DFT results

## CoCuAg8 in Cmmm
PET-OMat-S (machine-learned potential) results
remark: not the ground state
cell volume per atom: 17 A^3/atom

## Al3BP4 in Amm2, no. 38
r²SCAN results
cell volume per atom: 18 A^3/atom